DFT-PBEsol gives Ba-Ta co-doped m-ZrO₂ (P21/c), 3.12 cat% Ba and 6.25 cat% Ta (fully relaxed, single Zr₂₉Ta₂BaO₆₄ SQS) (remark: not checked against measurements) a pseudocubic short-axis length of 5.140 Å, an intermediate pseudo-cubic cell parameter of 5.227 Å and a largest of the three pseudocubic cell lengths of 5.291 Å. DFT (LDA) predicts that orthorhombic Pbcn HfO₂ (εxx = εyy = +1% referred to the polar phase's (001) plane, this phase's own lowest-energy orientation) (remark: not checked against measurements) has a pseudocubic short-axis length of 5.027 Å, an intermediate pseudo-cubic cell parameter of 5.234 Å and a largest of the three pseudocubic cell lengths of 5.514 Å. DFT-HSE06 predicts that ZrO₂ in the tetragonal P42/nmc phase with 6.25% gallium and 6.25% tantalum substitution on the cation sublattice (fully relaxed, single Zr₂₈Ga₂Ta₂O₆₄ SQS) (remark: not checked against measurements; the tetragonal cell is distorted, and is tetragonal only on average) has a pseudocubic short-axis length of 5.060 Å, an intermediate pseudo-cubic cell parameter of 5.066 Å and a largest of the three pseudocubic cell lengths of 5.252 Å. DFT (LDA) predicts that Ga-doped tetragonal (P42/nmc) Hf₀.₅Zr₀.₅O₂ with Ga on 12.5% of cation sites and compensating vacancies on 3.12% of O sites (fully relaxed, single Hf₁₄Zr₁₄Ga₄O₆₂ SQS) (remark: not checked against measurements; the tetragonal cell is distorted, and is tetragonal only on average) has a pseudocubic short-axis length of 5.001 Å, an intermediate pseudo-cubic cell parameter of 5.027 Å and a largest of the three pseudocubic cell lengths of 5.087 Å. DFT (LDA) predicts that Ge-doped tetragonal Hf₀.₅Zr₀.₅O₂ (P42/nmc) with 9.38% of the cation sites substituted (fully relaxed, single Zr₁₅Hf₁₄Ge₃O₆₄ SQS) (remark: not checked against measurements) has a pseudocubic short-axis length of 4.997 Å, an intermediate pseudo-cubic cell parameter of 5.046 Å and a largest of the three pseudocubic cell lengths of 5.057 Å. DFT (LDA) gives tetragonal (P42/nmc) ZrO2 with Dy on 12.5% of the cation sites and compensating vacancies on 3.12% of the O sites (stress-free, one quasi-random Zr28Dy4O62 cell) (remark: not checked against measurements) a pseudocubic short-axis length of 5.070 Å, an intermediate pseudo-cubic cell parameter of 5.074 Å and a largest of the three pseudocubic cell lengths of 5.091 Å. DFT-PBEsol predicts that the antipolar Pbca phase of ZrO₂ with Ca substituted on 3.12% of the cation sites and 1.56% of the O sites vacant for charge compensation (Zr₃₁CaO₆₃ SQS supercell, one configuration, matched to the polar phase's (111) plane at +1% biaxial strain, own lowest-energy orientation) (remark: not checked against measurements) has a pseudocubic short-axis length of 5.060 Å, an intermediate pseudo-cubic cell parameter of 5.109 Å and a largest of the three pseudocubic cell lengths of 5.280 Å. DFT (LDA) predicts that monoclinic (P21/c) Hf0.5Zr0.5O2 with Lu on 6.25% of the cation sites and compensating vacancies on 1.56% of the O sites (clamped to the polar phase's (001) plane at -2% biaxial strain, in its own lowest orientation, one quasi-random Hf15Zr15Lu2O63 cell) (remark: not checked against measurements) has a pseudocubic short-axis length of 4.907 Å, an intermediate pseudo-cubic cell parameter of 5.097 Å and a largest of the three pseudocubic cell lengths of 5.323 Å. DFT-PBEsol predicts that Sc-doped Pbcn HfO₂ (12.5 cat.% Sc) with compensating O vacancies on 3.12% of O sites (fully relaxed, single Hf₂₈Sc₄O₆₂ SQS) (remark: not checked against measurements) has a pseudocubic short-axis length of 4.930 Å, an intermediate pseudo-cubic cell parameter of 5.197 Å and a largest of the three pseudocubic cell lengths of 5.647 Å. DFT (LDA) gives ZrO₂ in the tetragonal P42/nmc phase with 6.25% lanthanum and 6.25% tantalum substitution on the cation sublattice (Zr₂₈La₂Ta₂O₆₄ SQS supercell, one configuration, matched to the polar phase's (001) plane at +2% biaxial strain, own lowest-energy orientation) (remark: not checked against measurements; the tetragonal cell is distorted, and is tetragonal only on average) a pseudocubic short-axis length of 5.015 Å, an intermediate pseudo-cubic cell parameter of 5.153 Å and a largest of the three pseudocubic cell lengths of 5.335 Å. DFT-r2SCAN predicts that Y-substituted m-phase Hf₀.₅Zr₀.₅O₂ (P21/c) with an Y cation fraction of 18.8% and a compensating O-vacancy fraction of 4.69% (fully relaxed, single Hf₁₃Zr₁₃Y₆O₆₁ SQS) has a pseudocubic short-axis length of 5.204 Å, an intermediate pseudo-cubic cell parameter of 5.226 Å and a largest of the three pseudocubic cell lengths of 5.350 Å. DFT-PBEsol predicts that HfO₂ in the tetragonal P42/nmc phase with 6.25% lanthanum and 3.12% molybdenum substitution on the cation sublattice (fully relaxed, single Hf₂₉La₂MoO₆₄ SQS) (remark: not checked against measurements; the tetragonal cell is distorted, and is tetragonal only on average) has a pseudocubic short-axis length of 5.099 Å, an intermediate pseudo-cubic cell parameter of 5.108 Å and a largest of the three pseudocubic cell lengths of 5.176 Å. r2SCAN+rVV10 gives antipolar orthorhombic (Pbca) HfO2 with Sm on 12.5% of the cation sites and compensating vacancies on 3.12% of the O sites (stress-free, one quasi-random Hf28Sm4O62 cell) (remark: not checked against measurements) a pseudocubic short-axis length of 5.067 Å, an intermediate pseudo-cubic cell parameter of 5.127 Å and a largest of the three pseudocubic cell lengths of 5.233 Å. DFT-PBEsol predicts that monoclinic (P21/c) HfO2 with Ba on 6.25% of the cation sites and compensating vacancies on 3.12% of the O sites (clamped to the polar phase's (001) plane at +2% biaxial strain, in its own lowest orientation, one quasi-random Hf30Ba2O62 cell) (remark: not checked against measurements) has a pseudocubic short-axis length of 5.117 Å, an intermediate pseudo-cubic cell parameter of 5.147 Å and a largest of the three pseudocubic cell lengths of 5.379 Å. DFT-PBEsol gives antipolar orthorhombic (Pbca) ZrO2 with Y on 6.25% of the cation sites and Ta on 6.25% of the cation sites (clamped to the polar phase's (001) plane at +2% biaxial strain, in its own lowest orientation, one quasi-random Zr28Y2Ta2O64 cell) (remark: not checked against measurements) a pseudocubic short-axis length of 4.948 Å, an intermediate pseudo-cubic cell parameter of 5.160 Å and a largest of the three pseudocubic cell lengths of 5.366 Å. r2SCAN+rVV10 gives B-doped tetragonal (P42/nmc) ZrO₂ with B on 12.5% of cation sites and compensating vacancies on 3.12% of O sites (fully relaxed, single Zr₂₈B₄O₆₂ SQS) (remark: not checked against measurements; the tetragonal cell is distorted, and is tetragonal only on average) a pseudocubic short-axis length of 4.991 Å, an intermediate pseudo-cubic cell parameter of 5.057 Å and a largest of the three pseudocubic cell lengths of 5.254 Å.